DFT results

## CaS2 (Immm)
SevenNet-l3i5 (machine-learned potential) results
shear modulus (Hill average): 16.03 GPa
Young's modulus (Hill average): 42.67 GPa
Poisson's ratio (Hill average): 0.331
longitudinal speed of sound in a polycrystal: 5.077 km/s
transverse speed of sound in a polycrystal: 2.552 km/s
elastic Debye temperature: 297.8 K

## In2AlP2As (Cm)
SevenNet-l3i5+D3(BJ) (machine-learned potential) results
shear modulus (Hill average): 31.66 GPa
Young's modulus (Hill average): 81.20 GPa
highest zone-centre vibration of the computed cell: 406.5 cm⁻¹
Poisson's ratio (Hill average): 0.282
Vickers hardness (empirical estimate): 4.781 GPa
longitudinal speed of sound in a polycrystal: 4.852 km/s